Simulation summary

| crystal | system | functional | remark | result |
|---|---|---|---|---|
| polar orthorhombic (Pca21) Hf0.75Zr0.25O2 with Ga on 12.5% of the cation sites and compensating vacancies on 3.12% of the O sites | stress-free, one quasi-random Hf21Zr7Ga4O62 cell, single domain, axis 1 the long one and 3 along the polarization as counted from fluorite | DFT-LDA | not checked against measurements | elastic stiffness constant C11 339 GPa; elastic stiffness constant C22 371 GPa; elastic stiffness constant C33 374 GPa; elastic stiffness constant C23 130 GPa; elastic stiffness constant C13 106 GPa; elastic stiffness constant C12 135 GPa |
| Ba-substituted polar orthorhombic HfO2 with Ba on 6.25% of cation sites and 3.12% of the O sites vacant to compensate it | (111) thin film under -2% epitaxial strain, equal biaxial, one Hf30Ba2O62 SQS supercell, single-domain, Cartesian 1 along the longest lattice vector of the polar cell, 3 along +P with fluorite as the zero of polarization | r2SCAN meta-GGA | not checked against measurements | elastic stiffness constant C11 376 GPa; elastic stiffness constant C22 335 GPa; elastic stiffness constant C33 343 GPa; elastic stiffness constant C23 102 GPa; elastic stiffness constant C13 109 GPa; elastic stiffness constant C12 137 GPa |
| polar orthorhombic (Pca21) Hf0.5Zr0.5O2 with Se on 6.25% of the anion sites | stress-free, one quasi-random Hf16Zr16O60Se4 cell, single domain, axis 1 the long one and 3 along the polarization as counted from fluorite | r²SCAN+rVV10 | not checked against measurements | elastic stiffness constant C11 335 GPa; elastic stiffness constant C22 305 GPa; elastic stiffness constant C33 312 GPa; elastic stiffness constant C23 129 GPa; elastic stiffness constant C13 103 GPa; elastic stiffness constant C12 163 GPa |
| wurtzite Al0.67Sc0.33N with substitutional Hf (8.33% of cations) and substitutional C (8.33% of anions) | unstressed single-domain crystal, disorder represented by a single Al28Sc16Hf4C4N44 quasirandom cell | DFT-LDA | not checked against measurements | elastic stiffness constant C11 298 GPa; elastic stiffness constant C12 171 GPa; elastic stiffness constant C13 142 GPa; elastic stiffness constant C33 160 GPa; elastic stiffness constant C44 112 GPa |
| wurtzite ZnO with Y on 4.17% of the cation sites and compensating vacancies on 2.08% of the cation sites | stress-free, one quasi-random Zn45Y2O48 cell, single domain | DFT-LDA | not checked against measurements | elastic stiffness constant C11 199 GPa; elastic stiffness constant C12 123 GPa; elastic stiffness constant C13 110 GPa; elastic stiffness constant C33 222 GPa; elastic stiffness constant C44 36 GPa |
| wurtzite GaN with Be on 4.17% of the cation sites and Si on 4.17% of the cation sites | stress-free, one quasi-random Ga44Be2Si2N48 cell, single domain | GGA-PBEsol | not checked against measurements | elastic stiffness constant C11 349 GPa; elastic stiffness constant C12 128 GPa; elastic stiffness constant C13 92 GPa; elastic stiffness constant C33 386 GPa; elastic stiffness constant C44 94 GPa |
| wurtzite Zn0.67Mg0.33O with Se on 4.17% of the anion sites | stress-free, one quasi-random Zn32Mg16O46Se2 cell, single domain | GGA-PBEsol | not checked against measurements | elastic stiffness constant C11 189 GPa; elastic stiffness constant C12 109 GPa; elastic stiffness constant C13 97 GPa; elastic stiffness constant C33 179 GPa; elastic stiffness constant C44 40 GPa |
| polar orthorhombic (Pca21) HfO2 with La on 3.12% of the cation sites and V on 3.12% of the cation sites | zero external stress, one Hf30LaVO64 SQS supercell, one domain, index 1 for the long axis and 3 for the polar axis, pointing along P relative to fluorite | HSE06 hybrid DFT | not checked against measurements | elastic stiffness constant C11 274 GPa; elastic stiffness constant C22 391 GPa; elastic stiffness constant C33 381 GPa; elastic stiffness constant C23 126 GPa; elastic stiffness constant C13 74 GPa; elastic stiffness constant C12 109 GPa |